DFT results

DD-PBE0 on HSE06 geometries run on c-BN, B-site vanadium, charge 0, spin 1, about Td symmetry, nucleus: B with 4 N at 1.56 to 1.57 Å, 4.42 Å from the atom with the most spin, mean of 12 alike finished: ¹¹B isotropic HFCC = -0.02 MHz, axial part b of the boron-11 hyperfine tensor (where A∥ = a + 2b) = 0.27 MHz, e²qQ/h for ¹¹B = 0.02 MHz, N↑ − N↓ in the atom's Voronoi cell = 0.000 electrons